DFT results

[DFT (PBEsol)] AgCuGa₂Se₄ (space group I4̄2m): bulk modulus B = 65 GPa
[DFT (PBEsol)] CaZrN2 (space group R-3m), at 4.5 GPa (remark: without LO-TO splitting): highest Γ-point phonon frequency = 619 1/cm